DFT results

Q: What does HSE06 give for Co2Ge2Y (I4/mmm)?
A: The cell volume per atom is 15.4 Å3/atom.

Q: What does PBEsol give for AuNNi3 (Pm-3m)?
A: The ρ_calc is 11.91 g/cc, the mean distance to the closest neighbouring atom is 2.046 Å, the a is 3.779 Å and the average of the 2 shortest interatomic distances from the Ni site is 1.890 Å.

Task: estimate the r2SCAN result for AlVO4 (aluminum orthovanadate) (I4_1/amd).
Answer: cell volume per atom 10.9 Å3/atom

Q: What does PBEsol+DMFT give for Cr3Au5 (Cmmm) (remark: not the ground state)?
A: The maximum long-time d-shell magnetic moment in the paramagnetic phase is 4.428 Bohr magnetons and the maximum equal-time d-shell moment is 4.499 Bohr magnetons.

Task: estimate the PBEsol result for Mn2P2O7 (manganous pyrophosphate) (P2_1/c).
Answer: enthalpy of formation -2.04 eV/atom

Q: What does PBEsol give for Ge2Si (I4/mmm) (input structure in space group I4/mmm)?
A: The enthalpy of formation is 0.33 eV/atom.

Q: What does PBEsol give for ordered Sn0.5Ge0.5 (C2/m) (-3.6% biaxial strain parallel to (010)) (remark: doubtful)?
A: The average electron speed at the Fermi level is 9.522 10⁵ m/s.

Q: What does r2SCAN give for InNi2Pd (P4/mmm) (-1% biaxial strain parallel to (001))?
A: The calculated Eg is 0.00 eV.